Computed values

r²SCAN predicts that stannite ZnCu<sub>2</sub>SiTe<sub>4</sub> (+3% biaxial strain in the (110) plane, other dimensions held) has an energy relative to the unstrained structure of 18.44 meV atom⁻¹ and an average in-plane stress (tensile positive) of 3.494 GPa.